Calculated properties

Task: estimate the revTPSS result for Fe2Mn3Pt [P-3m1] (under biaxial strain of -3.6% in the (0001) plane, other dimensions fixed).
Answer: net magnetic moment μ 1.8 μB/atom